DFT results

ωB97X-D3(BJ) predicts that gaseous RuF(CO)4⁻ (singlet, anion of: tetracarbonylfluororuthenium) has a Ru-F distance of 2.069 Å, a shortest Ru-C distance (center to ligand) of 1.847 Å, a longest Ru-C distance (center to ligand) of 1.938 Å, a smallest C-Ru-C angle of 92 degrees, a largest C-Ru-C angle of 120 degrees and a smallest C-Ru-F angle of 87 degrees.

ωB97X-D3(BJ) predicts that the gas-phase abstraction RuF5 + H → RuF4 + HF has a Ru-F distance (reacting bond in the first reactant) of 1.83 Å, a Ru-F Mayer bond order (reacting bond in the first reactant) of 0.89 and a Hirshfeld charge on the Ru in the first reactant of 1.02 e.

ωB97X-D3(BJ) predicts that the metathesis reaction RuF5 + Si2H6 → RuHF4 + SiH3SiH2F in the gas phase has a Ru-F distance (reacting bond in the first reactant) of 1.83 Å, a Ru-F Mayer bond order (reacting bond in the first reactant) of 0.89, a Hirshfeld charge on the Ru in the first reactant of 1.02 e, a Si-H distance (reacting bond in the second reactant) of 1.49 Å, a Si-H Mayer bond order (reacting bond in the second reactant) of 0.95 and a Hirshfeld charge on the Si at the reaction site in the second reactant of 0.2 e.